- LaMgNi3B (space group P6/mmm): r2SCAN+rVV10 incompressibility 112 GPa